* La4PbSb2 (#122), (001) in-plane biaxial strain of +1.6%: PBE (remark: doubtful: the average over energy may be far from the value at the Fermi level itself, and can even change the other way) mean density of states in a window of roughly ±0.4 eV centred on EF 0.885 states/eV per atom
* Ta6CAsN4 (Pm), +3% uniaxial strain along [100]: revPBE mean density of states in a window of roughly ±0.4 eV centred on EF 0.208 states/eV per atom
* Ta3Mo3C4 (#156), (0001) in-plane biaxial strain of +1.6%: PBE mean density of states in a window of roughly ±0.4 eV centred on EF 0.478 states/eV per atom, strain-induced change in total energy 9.292 meV/atom, mean biaxial stress (tension positive) 7.776 GPa
* PbSe (Pm-3m): LDA (remark: doubtful) mean density of states in a window of roughly ±0.4 eV centred on EF 0.397 states/eV per atom
* CrN (chromium mononitride) (#139): revPBE (remark: doubtful) mean density of states in a window of roughly ±0.4 eV centred on EF 0.550 states/eV per atom
* TaNb2C3 (C2/m), on the lattice of TaNb2N3: PBEsol mean density of states in a window of roughly ±0.4 eV centred on EF 0.481 states/eV per atom
* PbRu3O8 (#12): WC mean density of states in a window of roughly ±0.4 eV centred on EF 0.593 states/eV per atom
* AgO2 (#227), constrained to the CuO2 lattice: vdW-DF2 (remark: doubtful) mean density of states in a window of roughly ±0.4 eV centred on EF 1.054 states/eV per atom
* Li7TiO6 (#146): WC mean density of states in a window of roughly ±0.4 eV centred on EF 0.371 states/eV per atom
* Ca3MnReO7 (#107): revPBE mean density of states in a window of roughly ±0.4 eV centred on EF 0.236 states/eV per atom, electron spin polarization in an energy window around EF 21.60 %, maximum site-projected spin moment 2.997 μB
* Pd3Ni4Ge4Si (I4mm), +1% biaxial strain in the (001) plane: WC mean density of states in a window of roughly ±0.4 eV centred on EF 0.437 states/eV per atom, strain-induced change in total energy 1.692 meV/atom, mean biaxial stress (tension positive) 2.004 GPa
* ReSSe (#156): PBE+D3(BJ) mean density of states in a window of roughly ±0.4 eV centred on EF 0.685 states/eV per atom, arithmetic mean of the Voigt and Reuss shear moduli 35.02 GPa, Young's modulus E in the Hill approximation 84.94 GPa, elastic tensor component C11 128.5 GPa, elastic tensor component C12 2.01 GPa, elastic tensor component C13 29.61 GPa
* Mo3VS4Se4 (P3m1): r²SCAN+rVV10 mean density of states in a window of roughly ±0.4 eV centred on EF 0.075 states/eV per atom, electron spin polarization in an energy window around EF -31.38 %, maximum site-projected spin moment 0.993 μB
* Ta2NbC3 (#187), ε_[0001] = -2%, uniaxial: WC mean density of states in a window of roughly ±0.4 eV centred on EF 0.421 states/eV per atom
* CuCo2O2S2 (#74), ε_[001] = +1%, uniaxial: vdW-DF-cx (remark: doubtful) mean density of states in a window of roughly ±0.4 eV centred on EF 0.565 states/eV per atom
* CaTi2O4 (Cmcm), -0.8% uniaxial strain along [010]: PBEsol+U mean density of states in a window of roughly ±0.4 eV centred on EF 0.360 states/eV per atom
* NbW (#221): PBEsol mean density of states in a window of roughly ±0.4 eV centred on EF 0.678 states/eV per atom
* MnFe2Co2Ni7 (#38), (001) in-plane biaxial strain of -1.2%: PBEsol mean density of states in a window of roughly ±0.4 eV centred on EF 0.919 states/eV per atom, electron spin polarization in an energy window around EF -23.46 %, maximum site-projected spin moment 2.960 μB, strain-induced change in total energy 4.663 meV/atom, mean biaxial stress (tension positive) -5.887 GPa
* Mo3NbSe8 (#25): LDA (remark: doubtful) mean density of states in a window of roughly ±0.4 eV centred on EF 0.280 states/eV per atom
* Pd5Mg3 (#55): PW91 mean density of states in a window of roughly ±0.4 eV centred on EF 0.307 states/eV per atom
* In6PAs3Sb2 (#156), (0001) in-plane biaxial strain of +1.2%: PBE mean density of states in a window of roughly ±0.4 eV centred on EF 0.494 states/eV per atom, strain-induced change in total energy 1.610 meV/atom, mean biaxial stress (tension positive) 0.897 GPa
* Zr2Ti4NbN7 (#166), under 12 GPa pressure: PBE mean density of states in a window of roughly ±0.4 eV centred on EF 0.389 states/eV per atom
* vanadium(IV) oxide(B) (#12), (001) in-plane biaxial strain of +0.8%: PBE mean density of states in a window of roughly ±0.4 eV centred on EF 0.421 states/eV per atom, electron spin polarization in an energy window around EF 93.11 %, maximum site-projected spin moment 0.871 μB, strain-induced change in total energy 1.473 meV/atom, mean biaxial stress (tension positive) 2.459 GPa
* HfZr5N6 (#12), (100) in-plane biaxial strain of +1%: PBEsol mean density of states in a window of roughly ±0.4 eV centred on EF 0.309 states/eV per atom, strain-induced change in total energy 4.146 meV/atom, mean biaxial stress (tension positive) 5.345 GPa